First-principles data

Crystal  Space group  Functional  Result
K2Sn2O3  I2_13  an independent-particle absorption spectrum (r²SCAN+rVV10, shifted to HSE06's gap)  IPA optical dielectric constant 4.71; static birefringence Δn (IPA) 0.000; static refractive index in the independent-particle approximation 2.17; polarization anisotropy of the absorption onset 0.00 eV; calculated optical absorption edge minus bandgap 0.05 eV
Li2Sn2Te3  R-3m  r²SCAN+rVV10 with independent particles and HSE06's gap  IPA optical dielectric constant 15.98; polarization anisotropy of the absorption onset 0.09 eV; photovoltaic efficiency limit for an absorber thickness of 30 nm 14.3 %; linear absorption coefficient at a wavelength of 589 nm 34.30 per μm
RbAuBr2Cl  C2/m  r²SCAN+rVV10 with independent particles and HSE06's gap  IPA optical dielectric constant 9.28; polarization anisotropy of the absorption onset 1.29 eV; linear absorption coefficient at a wavelength of 589 nm 39.58 per μm
TiSn2O4  P42/mbc  an independent-particle absorption spectrum (r²SCAN, shifted to HSE06's gap)  IPA optical dielectric constant 6.00; static birefringence Δn (IPA) 0.039; static refractive index in the independent-particle approximation 2.45; polarization anisotropy of the absorption onset 0.57 eV; calculated optical absorption edge minus bandgap 0.06 eV